DFT results

optB88-vdW//rev-vdW-DF2 gives the reaction (CH3)2NNH2* → N(CH3)2* + NH2* on Mo(110) precovered with 10.7 F per nm² (1.12 nm² cell) (remark: the same calculation in rev-vdW-DF2 missed its lab check on clean surfaces' barriers; the layer has a lower arrangement that the search missed; the layer rearranges into a higher form than its reference, and a lower one may exist) a TS energy shift, covered minus clean surface, gas-referenced of -0.06 eV.

rev-vdW-DF2 gives the reaction chd* → cyclo[CH2CHCHCHCHCH]* + H* on Ru(0001) precovered with 1.3 dmpd per nm² (1.59 nm² cell, chd: 1,3-cyclohexadiene, dmpd: 2,4-dimethylpentadienyl) (remark: this method missed its lab check on clean surfaces' barriers; the clean surface's cell may differ in width) a TS energy shift, covered minus clean surface, gas-referenced of 0.48 eV.

rev-vdW-DF2 predicts that the reaction Ir(cod)(Cp)* → Ir(cyclo[CCH2CH2CHCHCH2CH2CH])(Cp)* + H* on Ir(211) precovered with 7.7 CO per nm² (1.82 nm² cell, cod: 1,5-cyclooctadiene) (remark: this method missed its lab check on clean surfaces' barriers; the clean surface was searched harder than the layer; it binds differently on the clean surface) has a TS energy shift, covered minus clean surface, gas-referenced of 1.97 eV.

RPBE//rev-vdW-DF2 gives the reaction Rh(hfac)(CO)2* → Rh(CO)2* + hfac* on Rh(211) precovered with 4.5 Si per nm² (1.78 nm² cell, hfac: hexafluoroacetylacetonate) (remark: DFT didn't follow the whole path; it binds differently on the clean surface; the clean surface's value is doubtful) a TS energy shift, covered minus clean surface, gas-referenced of 0.71 eV.